BEEF-vdW run on Cr2AlC MAX phase in P63/mmc finished: longitudinal sound speed cl = 8.09 km s⁻¹, transverse speed of sound = 4.97 km s⁻¹, Debye temperature = 729 K [observed: longitudinal speed of sound 7550 m/s (211 MAX phase), transverse speed of sound 4770 m/s, or 4.77 km/s (211 MAX phase), Debye temperature 673 K (211 MAX phase, calorimetric)]
vdW-DF-cx run on TlGaTe2 in I4/mcm finished: longitudinal sound speed cl = 2.67 km s⁻¹, transverse speed of sound = 1.54 km s⁻¹, Debye temperature = 163 K [observed: Debye temperature 155 K (TlSe type)]